- PtSi (I4/mcm): PBEsol + spin-orbit coupling relative increase in electrical resistivity with temperature at room temperature 0.38 % per K, resistivity ρ at T = 77 K 4.2 μΩ·cm, 8 nm wire resistivity at room temperature along the best of three axes 32 μΩ·cm, current-weighted carrier mean free path ℓ (300 K) 17 nm, Drude lifetime τD at room temperature 25 fs, electronic thermal conductivity from the Wiedemann–Franz law at room temperature 30 W m⁻¹ K⁻¹
- α-ThSi2-type LaSi2 (I41/amd): DFT (r2SCAN) relative increase in electrical resistivity with temperature at room temperature 0.38 % per K, resistivity ρ at T = 77 K 2.9 μΩ·cm, 8 nm wire resistivity at room temperature along the best of three axes 37 μΩ·cm, current-weighted carrier mean free path ℓ (300 K) 7.1 nm, Drude lifetime τD at room temperature 8.8 fs, electronic thermal conductivity from the Wiedemann–Franz law at room temperature 32 W m⁻¹ K⁻¹